Task: estimate the r2SCAN+rVV10 result for Sn-doped m-Hf0.5Zr0.5O2 (P21/c), 6.25 cat% Sn (clamped to the polar phase's (111) plane at +2% biaxial strain, in its own lowest orientation, one quasi-random Hf15Zr15Sn2O64 cell).
Answer: effective number of nearest neighbors of O 3.4 and average bond distance of O to its bonded neighbors 2.129 Å

Q: What does r2SCAN+rVV10 give for monoclinic (P21/c) Hf0.5Zr0.5O2 with K on 6.25% of the cation sites and compensating vacancies on 4.69% of the O sites (stress-free, one quasi-random Hf15Zr15K2O61 cell)?
A: The effective number of nearest neighbors of O is 3.3 and the average bond distance of O to its bonded neighbors is 2.127 Å.

Task: estimate the r2SCAN+rVV10 result for non-polar orthorhombic (Pbcn) HfO2 with Y on 6.25% of the cation sites and Ta on 6.25% of the cation sites (clamped to the polar phase's (001) plane at 0% biaxial strain, in its own lowest orientation, one quasi-random Hf28Y2Ta2O64 cell).
Answer: effective number of nearest neighbors of O 2.9 and average bond distance of O to its bonded neighbors 2.088 Å

Q: What does r2SCAN+rVV10 give for O-deficient, Sc-doped monoclinic Hf0.75Zr0.25O2 (P21/c), 12.5% of cation sites holding Sc and 3.12% of O sites empty for charge neutrality (stress-free, one quasi-random Hf21Zr7Sc4O62 cell)?
A: The effective number of nearest neighbors of O is 3.4 and the average bond distance of O to its bonded neighbors is 2.124 Å.

Task: estimate the r2SCAN+rVV10 result for Sr/Nb-codoped HfO2 in the antipolar Pbca phase, 6.25 cation% Sr and 12.5 cation% Nb (stress-free, one quasi-random Hf26Nb4Sr2O64 cell).
Answer: effective number of nearest neighbors of O 3.3 and average bond distance of O to its bonded neighbors 2.121 Å

Task: estimate the r2SCAN+rVV10 result for zinc blende Zn0.67Mg0.33O with In on 4.17% of the cation sites and compensating vacancies on 2.08% of the cation sites (stress-free, one quasi-random Zn29Mg16In2O48 cell).
Answer: effective number of nearest neighbors of O 3.9 and average bond distance of O to its bonded neighbors 1.970 Å

Task: estimate the r2SCAN+rVV10 result for antipolar orthorhombic (Pbca) Hf0.5Zr0.5O2 doped with 6.25 cat.% Lu, charge-compensated by oxygen vacancies on 1.56% of the O sites (clamped to the polar phase's (111) plane at -2% biaxial strain, in its own lowest orientation, one quasi-random Hf15Zr15Lu2O63 cell).
Answer: effective number of nearest neighbors of O 3.4 and average bond distance of O to its bonded neighbors 2.127 Å